{"formula": "Pt₄Ni₃Al₂", "sg": "C2/m, No. 12", "case": "cobalt replacing platinum (Co_Pt) (next to 4 Al, 4 Ni and 4 Pt), substitution level 1/16", "xc": "r²SCAN+rVV10", "remark": "doubtful: the cells may be in different spin or electronic states, so their differences needn't come from the stated change", "substitution energy [eV]": 0.43}
{"formula": "Hf₂TaAg", "sg": "Ama2, No. 40", "xc": "DFT (PBEsol)", "energy of formation [eV/atom]": 0.07}
{"formula": "SrYAuSe2S", "sg": "Pm", "xc": "DFT (r2SCAN)", "energy of formation [eV/atom]": -1.72}
{"formula": "Mg3ZnGe2Si2O12", "sg": "P1", "xc": "vdW-DF-C09", "hole mass (harmonic mean over directions) [m_e]": 2.371}